DFT results

When the initial uptake of Mo(CO)6 after the inhibitor 1,2,4-triazole (100 Pa; a layer with a one-molecule gap in each cell wherever it stays) on bare W(110) vs. amorphous Si3N4, NH2 and NH densities 4.3 and 4.3 nm⁻² (precursor at 10 Pa) is calculated with transition-state theory on optB88-vdW//r²SCAN+rVV10 (no better than guessing on published processes) (remark: r2SCAN+rVV10 missed its lab check on sticking probabilities; first steps on ideal surfaces, not a film's selectivity; one patch of a glass that a learned potential made; the slab has a lower form; this approach missed its lab check on selectivity; uptake on W(110) may be too high), the log10 of the uptake rate on W(110) over that on Si3N4 (150 °C) is 10.4, the log10 of the uptake rate on W(110) over that on Si3N4 (250 °C) is 9.2 and the log10 of the uptake rate on W(110) over that on Si3N4 (350 °C) is 8.0.